According to HSE06 hybrid DFT, B on Al's site next to Ge on Al's site in wurtzite AlN [P63mc] (charge 0, spin 1/2, about C1 symmetry, nucleus: Al with 4 N at 1.88 to 1.90 Å, 6.12 Å from the atom with the most spin) (remark: this charge is never the stable one; rough, as it's sensitive to the k-mesh; the isotropic part lacks core polarization) has an isotropic ²⁷Al hyperfine coupling a of 37.8 MHz and an axial ²⁷Al hyperfine coupling b (A∥ = a + 2b) of 1.12 MHz.